Simulation summary

According to rev-vdW-DF2, the reaction SiF3N(CH3)2* → N(CH3)2* + SiF3* on Si-terminated MnP-type RhSi(011) (axes b < a < c) (remark: not checked against measurements) has a surface reaction energy ΔE, each adsorbate in its own cell of -0.56 eV.
At the rev-vdW-DF2 level, Rh_4 cluster on monolayer MoSe₂ (unreacted with the surface) (remark: the same calculation in r2SCAN+rVV10 missed its lab check; the flat form isn't level) shows an energy of the heaped or upright form less the flat-lying form of -0.64 eV.
At the HSE06 on r²SCAN+rVV10 geometries level, layered hexagonal GaN, held flat (clamped to the wurtzite phase's (0001) plane at -1% biaxial strain) (remark: this method missed its lab check) shows a theoretical bandgap energy of 3.55 eV.
According to scalar-relativistic r²SCAN, an isolated pair of neutral F and Sb atoms (lowest electronic state found, the interaction energy over the bare nuclei's repulsion) (remark: not checked against measurements) has a φ(r = 0.2 Å) of 0.255, a φ(r = 0.25 Å) of 0.196, a φ(r = 0.3 Å) of 0.155, a φ(r = 0.35 Å) of 0.126, a φ(r = 0.4 Å) of 0.104 and a φ(r = 0.45 Å) of 0.0849.
According to a collision-limit estimate on ωB97M(2)//PBE0-D3(BJ), the gas-phase reaction YCl3(PMe3) → YCl3 + PMe3 (remark: not checked against measurements) has an upper-limit estimate of log10(k_∞ / s⁻¹) at T = 200 °C of 2.4, an upper-limit estimate of log10(k_∞ / s⁻¹) at T = 300 °C of 5.2 and an upper-limit estimate of log10(k_∞ / s⁻¹) at T = 400 °C of 7.1.
According to RPBE, Y on Ru's site in B2 RuAl [Pm-3m] (remark: not checked against measurements) has a relaxation volume of 15.0 Å3, a formation energy sensitivity to equibiaxial tensile strain in the (001) plane, ∂E_form/∂ε of -192 meV/% and a ∂E_form/∂ε for [100] uniaxial loading with free lateral relaxation, tensile strain positive of -66 meV/%.
According to PBEsol on HSE06 geometries, a H interstitial defect next to a H interstitial defect in beta-N₄Si₃ (charge -1, spin 1/2, about Cs symmetry, nucleus: H with 1 H at 0.74 Å, part of the defect, 2.84 Å from the atom with the most spin, mean of 2 alike) (remark: this charge is never the stable one) has an isotropic hyperfine constant a of the ¹H nucleus of -0.34 MHz, a T(¹H) (A∥ = A_iso + 2T) of 1.89 MHz and a local spin population from Voronoi analysis of 0.000 electrons.
According to PBEsol ΔSCF on r²SCAN+rVV10 geometries, an N atom (in C8H25MoN4; bonded to H, 2 C and Mo) of reacted Mo(NMe2)4 (turned into C8H25MoN4 (with H from the slab, on O)) on amorphous SiO2 with 4.1 OH per nm² (coverage 0.69 per nm²) (remark: its lab check passed, but had no case like this; one small patch, and a learned potential made the glass; the surface is metastable, as it has a lower form; other products may be lower) has a N 1s binding energy (referenced to the vacuum level of the adsorbate-free surface, calibrated to one measured line) of 404.94 eV.